First-principles data

Within rMS-RPBEl, N substituting for O (NO) in RaB2SnO6 [R-3, #148] (substituted fraction x = 1/18) is found to have a net spin magnetic moment per cell of 1 Bohr magnetons and a largest atomic spin magnetic moment of 0.579 Bohr magnetons. In substituting for Ti in Ba2ZrTiO6 [Fm-3m] (1 in 4) was studied in BEEF-vdW (remark: doubtful), where its net spin magnetic moment per cell equals 0.304 Bohr magnetons and its largest atomic spin magnetic moment equals 0.025 Bohr magnetons. Cd substituting for Bi (CdBi) (site 2 of 3) in nevskite (bismuth monoselenide) [P-3m1, #164] (substituted fraction x = 1/18) was studied in optB86b-vdW (remark: doubtful), where its net spin magnetic moment per cell equals 0.001 Bohr magnetons and its largest atomic spin magnetic moment equals 0.000 Bohr magnetons. Within r²SCAN, a neutral vacancy on the Zn sublattice (VZn) (site 6 of 7) in Zn7S2Te5 [R3m, #160] (supercell of 42 atoms) (remark: doubtful) is found to have a net spin magnetic moment per cell of 0.489 Bohr magnetons and a largest atomic spin magnetic moment of 0.084 Bohr magnetons. Fe substituting for Ti in Zn2TiO4 [P4322] (1 in 4) was studied in GAM, where its net spin magnetic moment per cell equals 4 Bohr magnetons and its largest atomic spin magnetic moment equals 3.466 Bohr magnetons. Within r²SCAN, Bi substituting for Mn in InMnF3 [P-1] (1 in 6) (remark: not the ground state; doubtful: the run may have ended in a false, metastable or unconverged electronic or spin state) is found to have a net spin magnetic moment per cell of 26 Bohr magnetons. A neutral vacancy on the Tl sublattice (VTl) (6-fold site) in CaTl2HgF6 [P1, #1] (supercell of 30 atoms) was studied in vdW-DF2, where its net spin magnetic moment per cell equals 1.002 Bohr magnetons and its largest atomic spin magnetic moment equals 0.402 Bohr magnetons. Within PBEsol, Tl substituting for Cd (TlCd) (site 2 of 4) in Cd4S3Te [Pm, #6] (substituted fraction x = 1/16) is found to have a net spin magnetic moment per cell of 0.926 Bohr magnetons and a largest atomic spin magnetic moment of 0.172 Bohr magnetons.